Compound	Symmetry	Method	V/N [Å³/atom]
Sn3Si2	R3m	PET-OMat-S (machine-learned potential)	29.6
Hf4CO3	Pmmm	MACE-MPA-0 (machine-learned potential)	12.0